First-principles data

Compound, System, Method, Smallest Pt–C separation [Å], Pt–N separation [Å]
gaseous Pt(CO)2(NH3)⁻, "doublet, in loosely held pieces, anion of: amminedicarbonylplatinum", ωB97X-D3(BJ), 1.884, 3.596